We ran HSE06 on r2SCAN geometries on an O atom (bonded to 4 In; 3.00 Å from the defect) at interstitial H (charge -1; as a hydroxyl; nearest metals In at 2.4 Å, In at 2.5 Å, In at 2.9 Å, Ga at 2.9 Å and Ga at 3.3 Å) in amorphous multicomponent oxide with In, Ga and Zn cations in a mole ratio of 3:1:1 (remark: such values missed their lab check; a learned potential made the glass; metals trap two of the electrons, and in HSE06 such forms are almost never as stable as charge +1) and found that its ¹⁷O quadrupolar coupling constant C_Q is 4.35 MHz.

When an O atom (bonded to 2 In, 1 Ga and 1 Zn; 2.68 Å from the defect) at an O vacancy holding two H (charge +2; as one H on metal and a hydroxyl; the missing O was bonded to 2 In and 2 Zn; nearest metals In at 1.9 Å, In at 2.1 Å, Zn at 2.4 Å, Zn at 3.1 Å and Ga at 3.6 Å) in low-density a-InGaZnO₄ model with ρ = 5.53 g·cm⁻³ is calculated with HSE06 on r2SCAN geometries (remark: such values missed their lab check; a learned potential made the glass), the ¹⁷O quadrupolar coupling constant C_Q is -3.13 MHz.

We ran HSE06 on r2SCAN geometries on an O atom (bonded to 1 In, 1 Ga and 1 Zn at 1.83 to 2.14 Å) in amorphous In-Ga-Zn oxide (In:Ga:Zn = 1:1:4) (defect-free, quenched sample 3) (remark: such values missed their lab check; a learned potential made the glass) and found that its ¹⁷O quadrupolar coupling constant C_Q is 5.41 MHz.

We ran HSE06 on r2SCAN geometries on an O atom (bonded to 2 In and 1 Ga; 3.90 Å from the defect) at interstitial H (charge -1; as a hydroxyl; nearest metals Ga at 2.5 Å, Ga at 2.6 Å, In at 2.8 Å, Ga at 3.1 Å and Ga at 3.1 Å) in amorphous multicomponent oxide with In, Ga and Zn cations in a mole ratio of 2:1:1 (remark: such values missed their lab check; a learned potential made the glass; it may ionize in a larger cell; metals trap two of the electrons, and in HSE06 such forms are almost never as stable as charge +1; includes a lasting rearrangement of the glass) and found that its ¹⁷O quadrupolar coupling constant C_Q is 5.45 MHz.

When an O atom (bonded to 1 In and 3 Zn; 3.97 Å from the defect) at interstitial H (charge -1; as H on metal; nearest metals Zn at 1.5 Å, Zn at 1.9 Å, Zn at 2.3 Å, In at 2.7 Å and Zn at 3.3 Å) in amorphous In-Ga-Zn oxide (In:Ga:Zn = 2:1:2) is calculated with LAK on r2SCAN geometries (remark: such values missed their lab check; a learned potential made the glass; usually not the lowest form at this charge; includes a lasting rearrangement of the glass), the ¹⁷O quadrupolar coupling constant C_Q is 2.20 MHz.

We ran r2SCAN on an O atom (bonded to 1 In and 2 Ga; 2.52 Å from the defect) at interstitial H (charge -1; as a hydroxyl; nearest metals Ga at 2.4 Å, In at 2.8 Å, In at 2.9 Å, In at 3.1 Å and Ga at 3.1 Å) in amorphous multicomponent oxide with In, Ga and Zn cations in a mole ratio of 3:2:1 (remark: such values missed their lab check; a learned potential made the glass; metals trap two of the electrons, and in HSE06 such forms are almost never as stable as charge +1; includes a lasting rearrangement of the glass) and found that its ¹⁷O quadrupolar coupling constant C_Q is 4.87 MHz and its asymmetry parameter η of the electric field gradient tensor is 0.44.

When an O atom (bonded to 1 Ga and 3 Zn; 2.65 Å from the defect) at an O vacancy (charge 0; the missing O was bonded to 2 Ga and 2 Zn; nearest metals Ga at 1.5 Å, Ga at 1.7 Å, Zn at 2.5 Å, Zn at 2.6 Å and Ga at 3.3 Å) in a-GaZnO (Ga:Zn = 5:1) is calculated with LAK on r2SCAN geometries (remark: such values missed their lab check; a learned potential made the glass), the ¹⁷O quadrupolar coupling constant C_Q is 2.46 MHz.

When an O atom (bonded to 1 In and 4 Zn; 3.87 Å from the defect) at an O vacancy holding one H (charge +1; as H on metal; the missing O was bonded to 3 In; nearest metals In at 2.1 Å, In at 2.2 Å, In at 2.9 Å, In at 3.5 Å and Zn at 3.6 Å) in a-InZnO (In:Zn = 1:5) is calculated with r2SCAN (remark: such values missed their lab check; a learned potential made the glass), the ¹⁷O quadrupolar coupling constant C_Q is -2.52 MHz and the asymmetry parameter η of the electric field gradient tensor is 0.73.

We ran LAK on r2SCAN geometries on an O atom (bonded to 3 Ga; 3.00 Å from the defect) at interstitial H (charge +1; as a hydroxyl; nearest metals Ga at 2.3 Å, Ga at 2.4 Å, Ga at 2.4 Å, Ga at 2.8 Å and Ga at 3.0 Å) in non-crystalline Ga₂O₃ (remark: such values missed their lab check; a learned potential made the glass) and found that its ¹⁷O quadrupolar coupling constant C_Q is 4.95 MHz.

When an O atom (bonded to 3 In and 1 Zn at 1.99 to 2.20 Å) in a-InZnO (In:Zn = 2:1) (defect-free quenched configuration #1) is calculated with LAK on r2SCAN geometries (remark: such values missed their lab check; a learned potential made the glass), the ¹⁷O quadrupolar coupling constant C_Q is 1.82 MHz.

We ran LAK on r2SCAN geometries on an O atom (bonded to 1 In, 1 Ga and 1 Zn; 2.85 Å from the defect) at an O vacancy (charge +2; the missing O was bonded to 1 In, 1 Ga and 2 Zn; nearest metals Zn at 2.1 Å, Zn at 2.1 Å, In at 2.4 Å, Ga at 2.6 Å and In at 3.0 Å) in amorphous multicomponent oxide with In, Ga and Zn cations in a mole ratio of 2:1:3 (remark: such values missed their lab check; a learned potential made the glass) and found that its ¹⁷O quadrupolar coupling constant C_Q is 5.95 MHz.

When an O atom (bonded to 1 In and 2 Ga at 1.81 to 2.15 Å) in amorphous multicomponent oxide with In, Ga and Zn cations in a mole ratio of 1:4:1 (defect-free quenched configuration #1) is calculated with HSE06 on r2SCAN geometries (remark: such values missed their lab check; a learned potential made the glass), the ¹⁷O quadrupolar coupling constant C_Q is 5.35 MHz.

When an O atom (bonded to 2 In and 2 Ga; 3.40 Å from the defect) at an O vacancy (charge 0; the missing O was bonded to 3 In and 1 Ga; nearest metals In at 1.7 Å, In at 2.0 Å, Ga at 2.2 Å, In at 2.7 Å and Ga at 3.3 Å) in a-InGaO (In:Ga = 2:1) is calculated with LAK on r2SCAN geometries (remark: such values missed their lab check; a learned potential made the glass; includes a lasting rearrangement of the glass), the ¹⁷O quadrupolar coupling constant C_Q is -2.10 MHz.

We ran LAK on r2SCAN geometries on an O atom (bonded to 2 In and 1 Zn at 1.89 to 2.17 Å) in amorphous In-Ga-Zn oxide (In:Ga:Zn = 3:1:2) (defect-free, quenched sample 2) (remark: such values missed their lab check; a learned potential made the glass) and found that its ¹⁷O quadrupolar coupling constant C_Q is 4.40 MHz.

We ran HSE06 on r2SCAN geometries on an O atom (bonded to 2 In and 2 Zn; 3.23 Å from the defect) at an O vacancy (charge 0; the missing O was bonded to 3 In and 1 Ga; nearest metals In at 2.0 Å, In at 2.1 Å, In at 2.3 Å, Ga at 2.6 Å and In at 3.5 Å) in amorphous multicomponent oxide with In, Ga and Zn cations in a mole ratio of 5:1:3 (remark: such values missed their lab check; a learned potential made the glass; it may ionize in a larger cell) and found that its ¹⁷O quadrupolar coupling constant C_Q is -2.86 MHz.

When an O atom (bonded to 3 Ga; 3.24 Å from the defect) at an O vacancy (charge 0; the missing O was bonded to 2 Ga and 1 Zn; nearest metals Ga at 1.5 Å, Ga at 1.7 Å, Zn at 2.2 Å, Ga at 3.2 Å and Ga at 3.3 Å) in a-GaZnO (Ga:Zn = 2:1) is calculated with LAK on r2SCAN geometries (remark: such values missed their lab check; a learned potential made the glass), the ¹⁷O quadrupolar coupling constant C_Q is 5.18 MHz.

We ran HSE06 on r2SCAN geometries on an O atom (bonded to 4 Zn; 3.01 Å from the defect) at an O vacancy (charge 0; the missing O was bonded to 2 Ga and 1 Zn; nearest metals Zn at 1.6 Å, Ga at 1.6 Å, Ga at 2.7 Å, Zn at 3.7 Å and Ga at 3.7 Å) in a-GaZnO (Ga:Zn = 1:1) (remark: such values missed their lab check; a learned potential made the glass) and found that its ¹⁷O quadrupolar coupling constant C_Q is 1.59 MHz.

When an O atom (bonded to 1 Ga and 3 Zn; 3.97 Å from the defect) at interstitial H (charge -1; as a hydroxyl; nearest metals Ga at 2.4 Å, Zn at 2.5 Å, Zn at 2.6 Å, Zn at 2.7 Å and Ga at 2.9 Å) in amorphous multicomponent oxide with In, Ga and Zn cations in a mole ratio of 1:3:6 is calculated with r2SCAN (remark: such values missed their lab check; a learned potential made the glass; metals trap two of the electrons, and in HSE06 such forms are almost never as stable as charge +1; includes a lasting rearrangement of the glass), the ¹⁷O quadrupolar coupling constant C_Q is 2.89 MHz and the asymmetry parameter η of the electric field gradient tensor is 0.60.

When an O atom (bonded to 2 In and 1 Zn; 3.65 Å from the defect) at interstitial H (charge -1; as a hydroxyl; nearest metals In at 2.6 Å, Zn at 2.6 Å, In at 2.6 Å, Zn at 2.7 Å and In at 2.9 Å) in a-InZnO (In:Zn = 1:1) is calculated with HSE06 on r2SCAN geometries (remark: such values missed their lab check; a learned potential made the glass; it may ionize in a larger cell; metals trap two of the electrons, and in HSE06 such forms are almost never as stable as charge +1; the sign means little, as η is near 1), the ¹⁷O quadrupolar coupling constant C_Q is -6.30 MHz.

When an O atom (bonded to 1 Ga and 3 Zn at 1.84 to 2.20 Å) in a-GaZnO (Ga:Zn = 1:2) (defect-free quenched configuration #1) is calculated with r2SCAN (remark: such values missed their lab check; a learned potential made the glass; the sign means little, as η is near 1), the ¹⁷O quadrupolar coupling constant C_Q is -3.37 MHz and the asymmetry parameter η of the electric field gradient tensor is 1.

We ran HSE06 on r2SCAN geometries on an O atom (bonded to 1 In, 1 Ga and 2 Zn; 3.37 Å from the defect) at an O vacancy holding two H (charge +2; as one H on metal and a hydroxyl; the missing O was bonded to 2 In and 2 Zn; nearest metals In at 2.0 Å, Zn at 2.5 Å, In at 2.8 Å, Zn at 3.1 Å and Zn at 3.5 Å) in amorphous multicomponent oxide with In, Ga and Zn cations in a mole ratio of 1:1:2 (remark: such values missed their lab check; a learned potential made the glass) and found that its ¹⁷O quadrupolar coupling constant C_Q is 4.39 MHz.

We ran HSE06 on r2SCAN geometries on an O atom (bonded to 1 In, 2 Ga and 1 Zn; 2.83 Å from the defect) at an O vacancy (charge 0; the missing O was bonded to 1 In, 1 Ga and 2 Zn; nearest metals Ga at 1.6 Å, In at 1.7 Å, Zn at 2.4 Å, Zn at 2.5 Å and Zn at 3.5 Å) in amorphous In-Ga-Zn oxide (In:Ga:Zn = 4:1:1) (remark: such values missed their lab check; a learned potential made the glass) and found that its ¹⁷O quadrupolar coupling constant C_Q is 3.21 MHz.

We ran LAK on r2SCAN geometries on an O atom (bonded to 2 In and 1 Ga; 2.89 Å from the defect) at an O vacancy (charge 0; the missing O was bonded to 1 In and 2 Ga; nearest metals Ga at 1.5 Å, In at 1.9 Å, Ga at 2.4 Å, Ga at 2.7 Å and Ga at 3.5 Å) in amorphous In-Ga oxide (In:Ga = 3:1) (remark: such values missed their lab check; a learned potential made the glass) and found that its ¹⁷O quadrupolar coupling constant C_Q is 3.47 MHz.

We ran HSE06 on r2SCAN geometries on an O atom (bonded to 2 In and 1 Ga; to 2 In and 2 Ga without the defect; 2.73 Å from the defect) at interstitial H (charge -1; as a hydroxyl; nearest metals Ga at 2.4 Å, Ga at 2.4 Å, In at 2.5 Å, In at 2.6 Å and Ga at 3.0 Å) in amorphous In-Ga oxide (In:Ga = 1:5) (remark: such values missed their lab check; a learned potential made the glass; metals trap two of the electrons, and in HSE06 such forms are almost never as stable as charge +1) and found that its ¹⁷O quadrupolar coupling constant C_Q is 4.96 MHz.